Computed values

SevenNet-0 (machine-learned potential) gives Fe substituting for Al in Co3RhAl4 (space group Im-3m) (1 in 16) a substitution energy of 1.2 eV.

SevenNet-0 (machine-learned potential) predicts that a W substitutional on Nb (W_{Nb}) in trigonal NbSSe (space group P3̄m1, No. 164) (1 in 8) (remark: doubtful: it includes the strain energy of another functional's geometry) has a substitution energy of 0.6 eV.

MACE-MPA-0+D3(BJ) (machine-learned potential) predicts that a P substitutional on Se (P_{Se}) in trigonal Hf₃S₄Se₂ (space group P3̄m1, No. 164) (1 in 8) has a substitution energy of 1.9 eV.

DFT (PBEsol) predicts that a S substitutional on Sb (S_{Sb}) in rhombohedral ordered InP₀.₅Sb₀.₅ (space group R3m, No. 160) (1 in 7) has a substitution energy of -0.7 eV.

DFT-LDA predicts that Cl substituting for Te (site 3 of 5) in Sb4STe5 (space group P1) (1 in 15) has a substitution energy of -0.6 eV.

vdW-DF-cx predicts that a Pb substitutional on Ti (Pb_{Ti}) in δ-TiN (1 in 16) (remark: doubtful: it includes the strain energy of another functional's geometry) has a substitution energy of 9.2 eV.

MACE-MPA-0 (machine-learned potential) gives a Hf substitutional on Zr (Hf_{Zr}) (next to 2 Al, 3 Pb and 6 Zr) in hexagonal Zr₄AlPb (space group P6̄m2, No. 187) (1 in 24) a substitution energy of 0.4 eV.

MACE-MPA-0+D3(BJ) (machine-learned potential) predicts that a Cl substitutional on O (Cl_{O}) (site 1 of 8) in monoclinic ordered Zr₀.₂₅Ti₀.₇₅O₂ (space group Cm, No. 8) (1 in 24) has a substitution energy of 2.6 eV.